{"compound": "HfSiZrTiO8", "space_group": "Pmm2", "method": "PBE", "harmonic average of the effective mass of holes over crystal directions [mₑ]": 2.234}
{"compound": "MgSnO3", "space_group": "R32", "method": "r2SCAN+D3(BJ)", "remark": "doubtful", "harmonic average of the effective mass of holes over crystal directions [mₑ]": 2.174}
{"compound": "Ca3MgCdO5", "space_group": "Imm2", "method": "PBEsol", "remark": "doubtful", "harmonic average of the effective mass of holes over crystal directions [mₑ]": 1.742}
{"compound": "ordered Si1.5Ge0.5C", "space_group": "C222_1", "method": "PBE", "harmonic average of the effective mass of holes over crystal directions [mₑ]": 0.370}
{"compound": "ZrGe2SiO8", "space_group": "Pm", "method": "TASK", "harmonic average of the effective mass of holes over crystal directions [mₑ]": 1.612}
{"compound": "YSc2InN4", "space_group": "I-4m2", "method": "RPBE", "harmonic average of the effective mass of holes over crystal directions [mₑ]": 0.344}
{"compound": "ordered InTe0.5Se0.25S0.25", "space_group": "Cm", "system": "2D sheet, layer count 2", "method": "r2SCAN+D3(BJ)", "harmonic average of the effective mass of holes over crystal directions [mₑ]": 0.266}
{"compound": "Sc2AlInN4", "space_group": "Cm", "method": "r2SCAN+D3(BJ)", "harmonic average of the effective mass of holes over crystal directions [mₑ]": 0.552, "G_VRH [GPa]": 144.3, "VRH-averaged elastic modulus E [GPa]": 354.7, "frequency of the highest optical mode at Γ in the computed cell [cm-1]": 674.5, "ΔH_mix relative to ScInN2 (C2/m) and ScAlN2 (C2/m) [meV per atom]": 30.86}
{"compound": "ordered Sn0.375Ge0.625S0.5Se0.5", "space_group": "Pm", "system": "2D sheet, 1-layer slab", "method": "LDA", "harmonic average of the effective mass of holes over crystal directions [mₑ]": 0.481}
{"compound": "SrPbZrTiO6", "space_group": "Pmm2", "method": "PBE", "harmonic average of the effective mass of holes over crystal directions [mₑ]": 0.588, "G_VRH [GPa]": 45.23, "VRH-averaged elastic modulus E [GPa]": 118.2, "frequency of the highest optical mode at Γ in the computed cell [cm-1]": 759.0, "VRH Poisson's ratio": 0.306, "v_L (polycrystal) [km s⁻¹]": 5.057}
{"compound": "CdCl2", "space_group": "R-3m", "method": "PBE+D3(BJ)", "remark": "doubtful", "harmonic average of the effective mass of holes over crystal directions [mₑ]": 1.311}
{"compound": "ordered In0.4Ga0.4Al0.2P", "space_group": "Cm", "method": "r2SCAN", "harmonic average of the effective mass of holes over crystal directions [mₑ]": 0.249}
{"compound": "Y3Lu2AlO9", "space_group": "P31m", "method": "r2SCAN", "harmonic average of the effective mass of holes over crystal directions [mₑ]": 1.158}
{"compound": "W3S4Se2", "space_group": "Cm", "system": "2D sheet, 1-layer slab", "method": "rev-vdW-DF2", "harmonic average of the effective mass of holes over crystal directions [mₑ]": 0.454}
{"compound": "LaYTa2O8", "space_group": "Cm", "method": "PBEsol", "remark": "doubtful", "harmonic average of the effective mass of holes over crystal directions [mₑ]": 5.715}
{"compound": "BiSbSe2Te", "space_group": "P2/m", "method": "PBE+D3(BJ)", "harmonic average of the effective mass of holes over crystal directions [mₑ]": 0.126}